According to r2SCAN, intermetallic Pd7Cu4In (space group P-1) has a cell volume per atom of 14 Å^3/atom.

At the r2SCAN level, Rh2Mn2Ti2GeSi (space group P-4m2) shows a cell volume per atom of 13 Å^3/atom.

At the r2SCAN + SOC level, La2Si4CN6 (space group Pnma) shows a spin splitting of the valence band of 0.00 meV, a valence-band spin-splitting strength αv of 0.00 eV Å, a conduction-band spin splitting of 0.00 meV and a conduction-band spin-splitting coefficient α of 0.00 eV Å.

At the r2SCAN level, Ba3Al3Si2 (space group Cmcm) shows a Ba-5d N(EF) per eV per Ba atom of 0.43, an Al-3p N(EF) per eV per Al atom of 0.27 and a Si-3p N(EF) per eV per Si atom of 0.11.

According to r2SCAN+rVV10, Rb2Tm2ZrS6 (space group C2/m) has an electron DOS mass mde of 1.3 m0, an effective density of states for electrons at T = 300 K of 3.7e+19 per cm³, an energy separation between the two lowest conduction bands of 0.33 eV, a hole effective mass of 0.81 m0, a valence-band density-of-states effective mass of 1.9 m0 and a valence-band effective DOS at 300 K of 6.7e+19 per cm³.

At the r2SCAN level, AgIn2S4 (silver indium sulfide) (space group Fd-3m) shows an elastic constant C11 of 77.5 GPa, an elastic constant C12 of 67.3 GPa and an elastic constant C44 of 16.0 GPa.

At the HSE06 level, Al3Sr3Ge2SbO14 (space group P321) shows a calculated lowest direct bandgap of 5.55 eV, a calculated band gap with SOC of 5.46 eV and a calculated lowest direct energy gap with spin–orbit effects of 5.55 eV.

At the r2SCAN level, intermetallic CaAg4Al (space group Cmmm) shows a minimum silver–aluminum bond distance d_min of 2.70 Å and a minimum calcium–silver bond distance d_min of 3.18 Å.

According to r2SCAN, La3Al2 (space group Immm) has a plasma energy ħω_p of 2.92 eV, a √⟨v_F²⟩ of 3.96 ×10⁵ m/s, a ρ0λ product of 23.7 ×10⁻¹⁶ Ω m², a lowest free-carrier plasma energy of 2.54 eV, a ħω_p (max) of 3.19 eV and a resistivity–mean free path product along the best axis of 20.3 ×10⁻¹⁶ Ω m².

According to r2SCAN, intermetallic Mg4Pd3Zn (space group P4/mmm) has a CIELAB lightness of 87, a CIELAB red-green coordinate a* of 0.00, a CIELAB b* (+ yellow, − blue) of -1 and a C* (CIELAB color) of 1.

According to HSE06, Sr2MnO4 (strontium manganese oxide) (space group I4/mmm) has a calculated lowest direct bandgap of 2.36 eV.

According to r2SCAN, CuPtSe3 (copper platinum selenide) (space group C2/m) has an average Bader volume of Cu of 14.4 Å³, an average Bader volume of Pt of 17.6 Å³ and an average Bader volume of Se of 23.1 Å³.

At the r2SCAN level, intermetallic Sr8MgPt2 (space group C2/m) shows a ΔHf of -0.4 eV per atom.

According to r2SCAN+rVV10, Rb2YScSe4 (space group P2/m) has a VB1–VB2 splitting of 0.00 eV.

At the r2SCAN+U+rVV10 shifted to the HSE06 gap level, (NH4)2Mn3(P2O7)2·2H2O (space group P2_1/c) shows a refractive index in the long-wavelength limit of 1.60, an electronic dielectric constant of 2.55, a real refractive index (589 nm) of 1.61, a Δn (long-wavelength limit) of 0.010, a Δn at 589 nm of 0.010 and an Abbe number (νd) of 72.

At the r2SCAN level, intermetallic Nb2Ru3Pt3 (space group Pmmm) shows a bulk modulus B of 290 GPa.

At the r2SCAN level, PaNF (space group R-3m) shows a 2p-projected electron count per F site in the occupied bands of 5.4 and a fluorine 2p band centre (filled states only, valence band top at zero) of -7.89 eV.

According to r2SCAN+rVV10, K2Pd3Se4 (potassium palladium selenide) (space group Fddd) has an a-axis hole effective mass of 1.1 m0, a b-axis hole effective mass of 1.6 m0 and a mh* along c of 6.5 m0.

According to HSE06, K3NaTc2O8 (potassium sodium technetium oxide) (space group C2/m) has a calculated energy band gap of 1.6 eV.

According to r2SCAN, intermetallic YCo2NiGa4 (space group R-3m) has a rigidity modulus of 61.1 GPa, a modulus of elasticity of 155 GPa, a Poisson's ratio σ of 0.27, a crystal density of 7.48 g/cm3, a bulk modulus −V(∂P/∂V) of 109 GPa and an A^U of 1.6.

According to r2SCAN, Zn4KSbO7 (space group P6_3mc) has a CBM effective mass of 0.23 m0.

At the r2SCAN+rVV10 level, TaAu3Po4 (space group P-43m) shows an average Bader charge of Ta of 1.34 e, an average Bader charge of Au of -0.52 e and an average Bader charge of Po of 0.06 e.

According to r2SCAN+rVV10, Th3P4-type Nd3Te4 has an interband contribution to ε2 at 0.5 eV of 11, an interband contribution to ε2 at 0.75 eV of 5.0, an interband contribution to ε2 at 1 eV of 9.0, an interband contribution to ε2 at 1.25 eV of 2.9, an interband contribution to ε2 at 1.5 eV of 3.7 and an interband contribution to ε2 at 2 eV of 2.9.

According to r2SCAN, CaMgPt2Ga (space group I-4m2) has a density of states at the Fermi level with spin-orbit coupling of 0.35 per eV per atom.